{"formula": "gas-phase reaction e + WH₂F → WH₂ + F⁺ + 2e", "xc": "r²SCAN-D4//ωB97X-D3(BJ)", "remark": "not checked against measurements", "thermodynamic threshold energy at 0 K [eV]": 23.38}
{"formula": "gas-phase dissociative electron attachment e⁻ + Ti(CF3)(OMe)3 → Ti(OMe)3 + CF3⁻", "xc": "r²SCAN-D4//ωB97X-D3(BJ)", "remark": "not checked against measurements", "thermodynamic threshold energy at 0 K [eV]": 1.15}
{"formula": "gas-phase DI channel e⁻ + ZrH₄ → 2e⁻ + ZrH₃⁺ + H", "xc": "PBE0-D3(BJ)//ωB97X-D3(BJ)", "remark": "not checked against measurements", "thermodynamic threshold energy at 0 K [eV]": 10.39}
{"formula": "the gas-phase ion-pair formation e⁻ + SnH2F2 → SnH2F⁺ + F⁻ + e⁻", "xc": "CCSD(T)//ωB97X-D3(BJ)", "remark": "not checked against measurements", "thermodynamic threshold energy at 0 K [eV]": 9.83}
{"formula": "gas-phase dissociative electron attachment e⁻ + ZrMe → Zr + CH3⁻", "xc": "B2GP-PLYP-D3(BJ)//ωB97X-D3(BJ)", "remark": "not checked against measurements; a ground state's spin is unsure; spin-contaminated; an atom's spin-orbit lowering may be too small", "thermodynamic threshold energy at 0 K [eV]": 2.55}
{"formula": "gas-phase dissociative ionization e⁻ + SiHMeCl2 → SiMeCl2 + H⁺ + 2 e⁻", "xc": "PBE0-D3(BJ)//ωB97X-D3(BJ)", "remark": "not checked against measurements", "thermodynamic threshold energy at 0 K [eV]": 17.35}
{"formula": "gas-phase dissociative ionization e⁻ + AlMe2(SMe) → AlMe(SMe) + CH3⁺ + 2 e⁻", "xc": "r²SCAN-D4//ωB97X-D3(BJ)", "remark": "not checked against measurements", "thermodynamic threshold energy at 0 K [eV]": 13.36}
{"formula": "gas-phase ion-pair formation e⁻ + Si(OMe)3(StBu) → Si(OMe)3⁺ + StBu⁻ + e⁻", "xc": "ωB97M-V//ωB97X-D3(BJ)", "remark": "not checked against measurements", "thermodynamic threshold energy at 0 K [eV]": 8.06}